Crystal  Case  Functional  N↑ − N↓ in the atom's Voronoi cell [electrons]
rutile SnO2  substitutional Ca impurity at the Sn site (Ca_Sn), charge -1, spin 1/2, about Cs symmetry, nucleus: Sn with 6 O at 1.96 to 2.14 Å, 2.14 Å from the atom with the most spin  r²SCAN on HSE06 geometries  -0.007